Simulation summary

## Cd1 N1 Zr2 [R3m]
vdW-DF2 results
heat of formation: -0.88 eV per atom

## Ti2MoAl [P4/mmm]
HSE results
remark: doubtful: it includes the strain energy of another functional's geometry
heat of formation: -0.38 eV per atom